DFT results

We ran HSE06 on TaRbF6 [Fm-3m, No. 225] ([001] axis strained by +2%, remaining dimensions unchanged) and found that its calculated E_g (direct) is 8.785 eV.
We ran HSEsol on Pd2Ti2GeSi [R3m, No. 160] and found that its calculated E_g (direct) is 1.646 eV.
We ran r2SCANh on CdKF2Br [P4/mmm, No. 123] and found that its calculated E_g (direct) is 4.820 eV.
When Sr2AsBr [R-3m, No. 166] (ε_biax = +2.4% in the (0001) plane) is calculated with mBEEF, the calculated E_g (direct) is 2.260 eV.
When Al3InAs2Sb2 [R3m, No. 160] is calculated with HSE06, the calculated E_g (direct) is 1.098 eV, the hole effective mass (harmonic mean over directions) is 0.200 m0, the Hill-averaged shear modulus G_H is 34.03 GPa, the Young's modulus (Voigt–Reuss–Hill average) is 85.91 GPa, the c11 is 111.0 GPa and the c12 is 37.14 GPa.
We ran DD-RSH-CAM on AlGaN2 [Pmc21, No. 26] ((001) plane strained biaxially by -3%, remaining dimensions unchanged) and found that its calculated E_g (direct) is 5.437 eV.
When HgAs2O6 [P-31m, No. 162] is calculated with HSE06@PBE, the calculated E_g (direct) is 3.265 eV.
We ran HSE12 on MgNaKTe2 [I-4m2, No. 119] and found that its calculated E_g (direct) is 2.884 eV.